First-principles data

1. clean cubic TaN(100) in a distorted geometry, F atom (in F6Mo; bonded to Mo; one of 2 alike) of reacted MoF6 (split into F5Mo (on N and Ta) and F (on Ta)), 0.65 nm⁻² coverage: RPBE ΔSCF on r2SCAN+rVV10 geometries (remark: its lab check passed, but had no case like this; the thin slab distorts; the surface is metastable, as it has a lower form; the slab is probably too thin, so it may be 0.4 eV off; other products may be lower) F 1s core-level binding energy (CLBE, Fermi-level reference, aligned to one measured peak) 683.50 eV
2. monoclinic HfO2 (-111) surface after fluorination (18.3 × 10¹⁴ F atoms/cm²), surface F atom (bonded to 2 Hf; 0.3 Å below the adsorbate-free surface's top heavy atom; one of 2 alike) beside intact adsorbed acetylacetone (enol), 0.76 nm⁻² coverage: HSE06 ΔSCF on r2SCAN+rVV10 geometries (remark: its lab check passed, but had no case like this; the surface is metastable, as it has a lower form; a bond of the surface opens) F 1s XPS binding energy referred to the vacuum level of the surface before adsorption and calibrated to a single measured peak 692.12 eV
3. Ru(0001), with a quarter layer of O in hcp hollows (2×2), F atom (bonded to 2 Ru of the surface) of reacted CF2 (split into CF (on Ru) and F (on Ru)), coverage 0.99 per nm²: r2SCAN ΔSCF on r2SCAN+rVV10 geometries (remark: its lab check passed, but had no case like this; other products may be lower) F 1s core-level binding energy (CLBE, Fermi-level reference, aligned to one measured peak) 682.81 eV
4. bare, unpassivated (0001) surface of the α polymorph of Al2O3, F atom (bonded to C; F-C 1.33 Å; one of 3 alike) of intact adsorbed hexafluorobutadiene, 0.73 nm⁻² coverage: PBEsol ΔSCF on r2SCAN+rVV10 geometries (remark: its lab check passed, but had no case like this) F 1s XPS binding energy referred to the vacuum level of the surface before adsorption and calibrated to a single measured peak 692.28 eV
5. bare RuAl(110), F atom (bonded to Al and Ru of the surface; one of 2 alike) of reacted CF3 (split into CF (on Ru) and 2 × F (on Al and Ru)), coverage 1.00 per nm²: PBEsol ΔSCF on r2SCAN+rVV10 geometries (remark: its lab check passed, but had no case like this; other products may be lower) F 1s core-level binding energy (CLBE, Fermi-level reference, aligned to one measured peak) 684.33 eV
6. hydrogen-terminated silicon (111) with one hydrogen atom on each outermost silicon atom, F atom (bonded to Si of the surface; one of 2 alike) of reacted F2 (split into 2 × F (on Si)), 0.87 nm⁻² coverage: PBEsol ΔSCF on r2SCAN+rVV10 geometries (remark: other products may be lower) F 1s XPS binding energy referred to the vacuum level of the surface before adsorption and calibrated to a single measured peak 690.19 eV
7. bare AlN(10-10) surface, F atom (bonded to W; F-W 1.82 Å; one of 2 alike) of intact adsorbed WF6, 1.08 nm⁻² coverage: r2SCAN ΔSCF on r2SCAN+rVV10 geometries (remark: its lab check passed, but had no case like this; partly dissociated, with a bond stretched by over 18%; at best metastable, as a reacted form is lower; less sure, as electrons probably drifted into a level that the hole pulls down) F 1s XPS binding energy referred to the vacuum level of the surface before adsorption and calibrated to a single measured peak 691.03 eV
8. gaseous phosphorus pentafluoride (PF5), F atom (bonded to P; F-P 1.54 Å; one of 3 alike), single molecule in vacuum: r2SCAN ΔSCF on r2SCAN+rVV10 geometries F 1s XPS binding energy on the vacuum scale with single-line experimental calibration 695.28 eV, ΔBE(F 1s) vs. F bonded to H in HF(g) 0.97 eV, initial-state contribution to the F 1s core-level shift relative to F bonded to H in gas-phase HF 2.09 eV, final-state contribution to the F 1s core-level shift relative to F bonded to H in gas-phase HF -1.12 eV
9. monoclinic HfO2(010) between TiN(001) electrodes, added F atom (bonded to 2 Hf at 2.10 to 2.34 Å and 1 Ti at 2.17 Å; 2.1 Å into the monoclinic HfO2(010) from the electrode's outer plane) at F on O's site (2.1 Å into the monoclinic HfO2(010) from the electrode's outer plane) in a stack: LAK ΔSCF on r2SCAN geometries (remark: atoms' shifts narrowly missed their lab check; one small model of the interface; the stack has a lower, rebuilt form; includes a wider rearrangement of the stack; atoms move off their sites; the oxide's binding energies are probably too high) F 1s core-electron binding energy (CEBE) from the Fermi level, with one-line calibration to experiment 686.51 eV
10. adsorbate-free W (110) facet, F atom (bonded to 2 W of the surface) of reacted SF6 (split into FS (on W) and 5 × F (on W)), 0.88 nm⁻² coverage: RPBE ΔSCF on r2SCAN+rVV10 geometries (remark: its lab check passed, but had no case like this; other products may be lower) F 1s core-level binding energy (CLBE, Fermi-level reference, aligned to one measured peak) 684.45 eV
11. Si4O5N2 on Si(001), added F atom (bonded to 1 Si at 1.60 Å; 4.1 Å into the amorphous Si4O5N2 from the interface) at a Si dangling bond (backed by two N and one O) with added F (charge 0; 4.1 Å into the amorphous Si4O5N2 from the interface) in a stack: PBEsol ΔSCF on HSE06 geometries (remark: atoms' shifts narrowly missed their lab check; one small model of the interface) F 1s binding energy relative to the Si valence band maximum, calibrated to one experimental peak 686.30 eV
12. Ir(111), with a quarter layer of O in fcc hollows (2×2), F atom (bonded to B; one of 2 alike) of intact adsorbed BF3, coverage 0.98 per nm²: RPBE ΔSCF on r2SCAN+rVV10 geometries (remark: its lab check passed, but had no case like this; a bond of the surface opens) F 1s core-level binding energy (CLBE, Fermi-level reference, aligned to one measured peak) 684.69 eV